First-principles data

Calculations on La2GdAu3In3 (Amm2) with DFT-r2SCAN yield a maximum local magnetic moment of 7.13 Bohr magnetons, a μ_0M of 0.00 T, a magnitude of the spin polarisation of the Fermi-level density of states of 0.0 % and an energy change from FM to the most stable non-FM ordering of -5 meV per magnetic atom.
Calculations on Ba2La2Cu4O9 (Amm2) with DFT-r2SCAN yield a maximum local magnetic moment of 0.51 Bohr magnetons, a μ_0M of 0.00 T and a magnitude of the spin polarisation of the Fermi-level density of states of 0.0 %.